MACE-MPA-0 (machine-learned potential) run on Y2NiIn (#123) finished: lowest optical phonon at the zone centre (negative if imaginary) = 80.13 cm⁻¹
mTASK run on scheelite-type BaMoO4, Zr at the Mo position, 1 in every 4 substituted finished: net spin moment of the cell = 1.999 μB, largest spin moment on one atom = 0.752 μB